| Crystal | Case | Method | Remark | q_Si (IAO, ground state) [e] |
|---|---|---|---|---|
| (001)Si/Si$_{4}$O$_{5}$N$_{2}$ structure | Si atom (bonded to 2 N at 1.84 to 1.85 Å and 2 Si at 2.35 to 2.54 Å; 1.5 Å from the defect's centre; 1.4 Å into the amorphous Si4O5N2 from the interface) at an N vacancy (charge +1; 1.6 Å into the amorphous Si4O5N2 from the interface) in a stack | HSE06 | one small model of the interface | 0.75 |
| SiO2 on Si(001) under 1.5% biaxial compression | Si atom (bonded to 1 H at 1.52 Å and 4 O at 1.70 to 1.72 Å; bonded to the added H; 5.4 Å into the amorphous SiO2 from the interface) at interstitial H (charge -1; 5.1 Å into the amorphous SiO2 from the interface) in a stack | HSE06 | one small model of the interface | 1.57 |
| SiO2 on 4H-SiC(11-20) | Si atom (bonded to 2 O at 1.59 to 1.67 Å and 1 C at 1.87 Å; 1.5 Å from the defect's centre; 0.6 Å into the amorphous SiO2 from the interface) at an O vacancy (charge +1; spin moment 1 μB; 0.6 Å into the amorphous SiO2 from the interface) in a stack | HSE06 | one small model of the interface | 1.35 |
| epi-Si$_{0.5}$Ge$_{0.5}$ on (001) Si with no strain relaxation | Si atom (bonded to 1 H at 1.58 Å and 3 Si at 2.33 to 2.34 Å; bonded to the added H; 7.7 Å into the Si from the interface) at interstitial H (charge +1; 6.8 Å into the Si from the interface) in a stack | HSE06 | one small model of the interface | 0.23 |